Simulation summary

We ran DD-RSH-CAM on AgZrPO5 (space group C2/c) and found that its theoretical band gap is 6.24 eV.
When BaSrHg2P2 (space group P-3m1) is calculated with MACE-MPA-0 (machine-learned potential), the volume is 28.4 Å³ per atom.
We ran M11-L on AlSbSe (space group P21/m) (lattice fixed to that of AlAsSe) (remark: doubtful) and found that its hole mass (harmonic mean over directions) is 0.469 m_e.
When In2STe2 (space group Imm2) is calculated with WC, the theoretical smallest direct gap is 0.834 eV.
When NaLi2Rh3Se6 (space group R-3) (lattice fixed to that of NaLi2Rh3S6) is calculated with r²SCAN, the theoretical smallest direct gap is 0.856 eV.
We ran GGA-PBEsol on Cs2CuRhF6 (space group Fm-3m) and found that its elastic constant C44 is 30.11 GPa, its median energy of the optical transitions is 1.321 eV and its Poisson's ratio (Hill average) is 0.422.
When gamma′-trinickel aluminide (space group Pm-3m) is calculated with r²SCAN, the volume is 11.0 Å³ per atom.
When 4H-Ge (space group P63/mmc) (+1% uniaxial strain along [0001]) is calculated with LAK, the energy relative to the unstrained cell is 1.155 meV/atom and the uniaxial stress, positive in tension is 1.501 GPa.
When Pt2Ni3Pb4 (space group P3m1) (biaxially strained by -2.25% in the (0001) plane) is calculated with SevenNet-0 (machine-learned potential), the volume is 19.4 Å³ per atom.
We ran GGA-PBEsol on Ti2Cu3Al (space group Cmmm) and found that its lattice constant a is 4.116 Å, its lattice constant b is 12.64 Å, its lattice constant c is 3.139 Å, its density is 6.372 g/cm³ and its mean distance to the nearest neighbour is 2.547 Å.
In experiments on Au2Pb (MgCu2 type (C15), Fd-3m), the formation enthalpy is -1.2 kJ/mol, or -0.0043 eV/atom (298 K). When Au2Pb (space group Fm-3m) is calculated with PET-OMat-S (machine-learned potential), the formation energy is 0.13 eV per atom.
We ran r²SCAN on IrAl8 (space group I4/mmm) (at a pressure of 10 GPa) and found that its lattice constant a is 8.157 Å, its lattice constant c is 3.832 Å, its density is 5.316 g/cm³, its mean distance to the nearest neighbour is 2.660 Å, its shortest distance from Al to its first shell of neighbours is 2.642 Å and its longest distance from Al to its first shell of neighbours is 2.809 Å.